Simulation summary

Experiment gives Pd2Si (P-62m) a work function of 5.1 eV (approximate mid-value of reported values).
Q: What does optB88-vdW//rev-vdW-DF2 give for hexagonal Pd$_2$Si(10$\bar{1}$0) surface (P$\bar{6}$2m) (outer planes as cut: Pd2Si/Pd/Si/Pd at depths of 0.0/1.5/1.9/2.2 Å) (remark: not checked against measurements)?
A: The work function φ is 4.89 eV.